Calculations on a surface Si atom (bonded to 4 N; 2.6 Å below the surface's top heavy atom; one of 12 alike) of amorphous Si3N4 with 4.3 NH2 and 4.3 NH per nm² with r2SCAN+rVV10 (remark: one small patch, and a learned potential made the glass; the surface is metastable, as it has a lower form) yield a minimum Si–N bond length of 1.71 Å and a Si-N bond length (max) of 1.78 Å.
With r2SCAN+rVV10, we obtain for a Si atom (in C6H18N3Si; bonded to 3 N, and to Ni of the surface) of reacted SiH(NMe2)3 (split into C6H18N3Si (on Al and Ni) and H (on Ni)) on bare NiAl(110) surface (surface coverage 1.08 nm⁻²) (remark: other products may be lower) a minimum Si–N bond length of 1.73 Å, a Si-N bond length (max) of 1.88 Å, a Si–Ni bond length to the surface of 2.19 Å and a height above the topmost non-hydrogen atom of the adsorbate-free surface of 2.0 Å.
Calculations on a Si atom (bonded to 2 N and 2 C) of intact adsorbed SiMe2(NMe2)2 on 0.25 ML O(fcc)/Ir(111)-(2×2) (surface coverage 0.98 nm⁻²) with r2SCAN+rVV10 yield a minimum Si–N bond length of 1.75 Å, a Si-N bond length (max) of 1.76 Å, a minimum Si–C bond length of 1.85 Å, a Si-C bond length (max) of 1.87 Å and a height above the topmost non-hydrogen atom of the adsorbate-free surface of 3.1 Å.
Calculations on a Si atom (in C6H18N3Si; bonded to 3 N, and to Ru of the surface) of reacted SiH(NMe2)3 (split into C6H18N3Si (on Ru) and H (on Ru)) on bare RuAl(110) (coverage 1.00 per nm²) with r2SCAN+rVV10 (remark: other products may be lower) yield a minimum Si–N bond length of 1.74 Å, a Si-N bond length (max) of 1.86 Å, a Si–Ru bond length to the surface of 2.35 Å and a height above the topmost non-hydrogen atom of the adsorbate-free surface of 2.3 Å.
With r2SCAN+rVV10, we obtain for a Si atom (in C4H12N2Si; bonded to 2 N, and to O and Ru of the surface) of reacted SiH2(NMe2)2 (split into C4H12N2Si (on O and Ru) and 2 × H (on Ru)) on Ru(0001), with a quarter layer of O in hcp hollows (2×2) (coverage 0.99 per nm²) (remark: other products may be lower) a minimum Si–N bond length of 1.71 Å, a Si-N bond length (max) of 1.83 Å, a Si–O bond length to the surface of 1.62 Å, a Si–Ru bond length to the surface of 2.45 Å and a height above the topmost non-hydrogen atom of the adsorbate-free surface of 1.0 Å.